Computed values

Q: What does RPBE give for diffusion of the interstitial N along the Σ5 (310)[001] symmetric tilt grain boundary in θ-CuAl2 (remark: not checked against measurements)?
A: The defect segregation energy, E_seg, from the CuAl2 bulk to the boundary (negative for attraction) is -0.14 eV.